Computed values

rev-vdW-DF2 run on Ga3AsTeSe2 (space group Cm) finished: cell volume per atom = 26 Å³/atom
DFT-r2SCAN run on NbMoAl6 (space group P4/mmm) finished: cell volume per atom = 15 Å³/atom
r2SCAN+rVV10 run on IrSbSe4 (space group P-1) finished: cell volume per atom = 24 Å³/atom
DFT-HSE06 run on CuSi2P3 (space group Cc) finished: cell volume per atom = 18 Å³/atom